Simulation summary

formula	space group	case	method	remark	electronic thermal conductivity κ_e in the paramagnetic state at 600 K from DMFT [W/mK]
LaCo2AsN	Cmcm	-	r2SCAN+DMFT at 600 K with a fixed double counting	with mostly assumed scattering	13.4
Hf6Co16Ge7	Fm-3m	double counting: fixed, bands: r2scan, kelvin: 600	r2SCAN+DMFT at 600 K with a fixed double counting	with mostly assumed scattering	9.0
alpha-Co2Si	-	-	r2SCAN+DMFT at 600 K with a fixed double counting	with mostly assumed scattering	15.9
CoRu3	Cmmm	-	r2SCAN+DMFT at 600 K with a fixed double counting	with mostly assumed scattering	132.7